Computed values

Calculations on rhombohedral Sc2AsPO6 (space group R3m) with WC yield a formation energy of -2.48 eV/atom.
With PET-OMat-S (machine-learned potential), we obtain for monoclinic Hf3ZrNi4Ge4 (space group Pm) a formation energy of -0.74 eV/atom.
Calculations on a sheet of InGaSe3 (space group Cmc21) (1 layer) with r2SCAN+rVV10 yield a formation energy of -0.65 eV/atom.
With DFT (LDA), we obtain for LaYBiTe (space group R3m) (remark: doubtful: it includes the strain energy of another functional's geometry) a formation energy of -1.31 eV/atom.